First-principles data

## WSe2, two-dimensional (2D) nanosheet
HSEsol results
CBM depth below vacuum: 3.6 eV

## GaS, two-dimensional (2D) nanosheet, +1.5% equibiaxial in-plane strain
PBE0@PBE results
CBM depth below vacuum: 3.4 eV

## In2Ga2SSe3, sheet, +2.4% biaxial strain in its plane
HSE06@PBE results
remark: doubtful
CBM depth below vacuum: 4.5 eV

## SnPtS4, two-dimensional (2D) nanosheet, +2.4% equibiaxial in-plane strain
DFT-PBEsol results
CBM depth below vacuum: 4.9 eV

## GeSb2S4, two-dimensional (2D) nanosheet
DFT-PBEsol results
remark: doubtful
CBM depth below vacuum: 5.0 eV

## AuAlSe2, sheet
PBE0@PBE results
remark: doubtful
CBM depth below vacuum: 4.1 eV

## NiF2, two-dimensional (2D) nanosheet
DFT-HSE06 results
CBM depth below vacuum: 3.7 eV

## NiCl2, two-dimensional (2D) nanosheet
DFT-PBEsol results
CBM depth below vacuum: 5.4 eV

## ZrBr2, two-dimensional (2D) nanosheet, at the lattice parameters of ZrI2
DFT-r2SCAN results
CBM depth below vacuum: 4.0 eV

## Ga4Te2SeS, two-dimensional (2D) nanosheet, +1.2% equibiaxial in-plane strain
DFT (LDA) results
remark: doubtful
CBM depth below vacuum: 4.3 eV

## BiInSe3, two-dimensional (2D) nanosheet, +1.6% equibiaxial in-plane strain
PBE+D4 results
remark: doubtful
CBM depth below vacuum: 5.1 eV

## Pb2SSe, two-dimensional (2D) nanosheet, uniaxial strain of +4% parallel to the shortest primitive vector
vdW-DF-cx results
remark: doubtful
CBM depth below vacuum: 3.5 eV